[DFT (r2SCAN)] Al11InO17 (space group P63/mmc), at 600 K: κ_lat (a axis) = 4.6 W/(m·K), lattice thermal conductivity along the b axis = 4.6 W/(m·K), κ_L,c = 2.1 W/(m·K)
[r²SCAN+U] GaFeTeO6 (space group P-31c), at 300 K: κ_lat (a axis) = 9.4 W/(m·K), lattice thermal conductivity along the b axis = 9.4 W/(m·K), κ_L,c = 8.8 W/(m·K)
[DFT (r2SCAN)] Al2GaN3 (space group Cc), at 300 K: phonon thermal conductivity = 97 W/(m·K), phonon thermal conductivity of the isotopically pure crystal = 100 W/(m·K), lattice contribution to the thermal conductivity with 100 nm grains = 27 W/(m·K), thermal diffusivity due to phonons = 40 mm²/s, volumetric heat capacity at constant volume = 2.44 MJ/(m³ K), anharmonic phonon line width in % of frequency (heat-capacity-weighted average) = 0.27
[DFT (r2SCAN)] delafossite silver aluminium oxide (space group R-3m), at 600 K: κ_lat (a axis) = 20 W/(m·K), lattice thermal conductivity along the b axis = 20 W/(m·K), κ_L,c = 15 W/(m·K)